{"formula": "ordered Sb₂S₁.₅Se₁.₅", "sg": "Pm", "case": "2D sheet, 1 monolayer", "xc": "LDA", "cleavage energy [J/m2]": 0.48}
{"formula": "CsTlI₃", "sg": "Pm3̄m", "xc": "MACE-MPA-0 (machine-learned potential)", "formation energy [eV/atom]": -1.02}
{"formula": "Sn5SiGe6", "sg": "P31m", "case": "neutral Ge vacancy (site 3 of 3), 36-atom cell, from the pure elements", "xc": "PET-OMat-S (machine-learned potential)", "formation energy [eV]": 2.01}
{"formula": "MgCd2ZnS4", "sg": "P3m1", "case": "neutral S vacancy (next to 1 Mg and 3 Zn), 32-atom cell, from the pure elements", "xc": "MACE-MPA-0+D3(BJ) (machine-learned potential)", "formation energy [eV]": 4.19}